DFT results

Crystal  Space group  Case  Method  Result
CaZnOS (calcium zinc oxysulfide)  P6<sub>3</sub>mc, No. 186  N incorporated on the S sublattice  r2SCAN, against HSE06's band edges  donor CTL below the CB minimum 3.85 eV; acceptor CTL w.r.t. VBM 1.11 eV; min(E<sub>T</sub> − E<sub>V</sub>, E<sub>C</sub> − E<sub>T</sub>) for the deepest defect level 1.11 eV; photon energy ħω_max at the maximum of the defect emission band 1.79 eV; classical carrier capture barrier ΔE<sub>b</sub> 0.70 eV
ZnInGaO<sub>4</sub> (indium gallium zinc oxide)  C2/m, No. 12  -  r²SCAN  ΔE<sub>f</sub> -1.9 eV/atom
Na<sub>2</sub>PdF<sub>5</sub>  C2/m, No. 12  -  r2SCAN+rVV10  incompressibility 42 GPa
SeF<sub>6</sub> (selenium hexafluoride)  R-3, No. 148  -  r2SCAN+D4  ΔE<sub>f</sub> -1.8 eV/atom